Simulation summary

corundum (Al2O3), interstitial ruthenium, charge +1, spin 1/2, about Ci symmetry, nucleus: Al with 6 O at 1.82 to 1.99 Å, 3.73 Å from the atom with the most spin, mean of 2 alike
functional: DD-PBE0 on HSE06 geometries
²⁷Al quadrupolar coupling constant: -5.63 MHz
Voronoi spin population of the atom: 0.003 electrons

AlN, substitutional cobalt impurity at the aluminum site, charge 0, spin 2, about Cs symmetry, nucleus: Al with 4 N at 1.89 to 1.91 Å, 3.06 Å from the atom with the most spin
functional: PBEsol on HSE06 geometries
remark: not a gapped ground state in this method
²⁷Al quadrupolar coupling constant: 2.61 MHz
Voronoi spin population of the atom: 0.012 electrons